{"compound": "amorphous InGaZnO4", "system": "Ga atom (bonded to 5 O; 2.33 Å from the defect) at interstitial H (charge -1; as a hydroxyl; nearest metals Zn at 2.3 Å, Ga at 2.3 Å, In at 2.6 Å, Ga at 2.7 Å and Ga at 3.2 Å)", "method": "LAK on r²SCAN geometries", "remark": "such values missed their lab check; a learned potential made the glass; it may ionize in a larger cell; metals trap two of the electrons, and in HSE06 such forms are almost never as stable as charge +1; includes a lasting rearrangement of the glass; the sign means little, as η is near 1", "quadrupole coupling C_Q of ⁷¹Ga [MHz]": -15.7}